DFT results

## NaHfSe2 (P-3m1)
r²SCAN results
D_calc: 6.68 g/cc
signed distance to the hull of all other phases (positive above): 43 meV/atom
electronic density of states at the Fermi level N(EF): 0.41 per eV per atom

## TeCl (C2/m)
r2SCAN+rVV10 results
D_calc: 4.61 g/cc
signed distance to the hull of all other phases (positive above): 29 meV/atom
E_coh: 2.40 eV per atom